Computed values

Task: estimate the HSE result for Ti$_{4}$CN$_{2}$ (I4/mmm, tetragonal).
Answer: heat of formation -1.43 eV per atom

Q: What does GGA-PBEsol give for FeGa (Pm-3m)?
A: The K$_{0}$ is 201 GPa.